At the rev-vdW-DF2 level, the reaction NbF* → Nb* + F* on Si-terminated NbSi2(10-12) (remark: the saddle has no imaginary mode on a rigid slab; an earlier saddle may be higher) shows a Nb-F distance in the transition state (breaking bond) of 2.82 Å, a net Bader charge on the adsorbate in the transition state of -0.19 e and a zero-point correction to the forward barrier of -0.01 eV.